crystal & symmetry & system & functional & remark & magnetization M [μB per atom] \\
\hline
(110) Mn$_2$FeGe surface & F$\bar{4}$3m & 8.0 Å film & PBEsol & doubtful & 0.8 \\
Y3MnAl3Si2 & P-62m & (10-10) surface, 17.7 Å film & LDA & not the ground state & 0.2 \\